Simulation summary

Task: estimate the r²SCAN result for TiHfMoSi₆ (P2, #3).
Answer: average nearest-neighbor distance at the 10-coordinate Hf site 2.712 Å

Task: estimate the r²SCAN result for HfTiWSi₆ (P2, #3).
Answer: average nearest-neighbor distance at the 10-coordinate Hf site 2.709 Å